Computed values

Ga2AlP2As (P3m1, no. 156), under 6 GPa / GGA-PBEsol / volumetric strain -6.299 %